orthorhombic Li2PbHfSe4 (Pmm2), pressurized to 3 GPa by PET-OMat-S (machine-learned potential) -> volume 22 Å³ per atom